[optB88-vdW] AsNbSc [P4/nmm, No. 129], substitutional Hf on the Sc site (Hf(Sc)), 1 in every 8 substituted: density of states within about 0.4 eV of the Fermi energy = 0.591 states/eV per atom
[DFT-LDA] Ge9Sn5 [Imm2, No. 44], substitutional As on the Ge site (As(Ge)) (site 7 of 9), 1 in every 18 substituted: density of states within about 0.4 eV of the Fermi energy = 0.169 states/eV per atom
[r²SCAN+rVV10] Mn2Fe4Ga2C [P4/mmm], Pb substituting for Ga, 25% Pb: density of states within about 0.4 eV of the Fermi energy = 0.560 states/eV per atom, spin polarization near the Fermi level = -36.18 %, total magnetic moment per cell = 33.43 Bohr magnetons, maximum atom-resolved spin moment = 3.098 Bohr magnetons
[rMS-RPBEl] GaMg5Sn [P4/mmm, No. 123], neutral vacancy on the Mg sublattice (V(Mg)) (14-fold site), cell size N_atoms = 28: density of states within about 0.4 eV of the Fermi energy = 0.281 states/eV per atom